Formula  Case  Theory  Remark  Average phonon-defect relaxation rate 1/τ at 1.5 THz, force-constant change only [ns⁻¹]  Average phonon-defect relaxation rate 1/τ at 2 THz, force-constant change only [ns⁻¹]  Average phonon-defect relaxation rate 1/τ at 3 THz, force-constant change only [ns⁻¹]  Average phonon-defect relaxation rate 1/τ at 4 THz, force-constant change only [ns⁻¹]  Average phonon-defect relaxation rate 1/τ at 6 THz, force-constant change only [ns⁻¹]  Average phonon-defect relaxation rate 1/τ at 8 THz, force-constant change only [ns⁻¹]
c-BAs  H substituting for As (HAs), 1 x 10^20 uncharged defects per cm³, hydrogen relaxed away from the ideal site  PBEsol (partly with r²SCAN force constants) + T-matrix and Boltzmann transport  the same calculation in r2SCAN missed its lab check; from a small supercell, whose images affect the defect strongly  2.2  130  42  100  85  71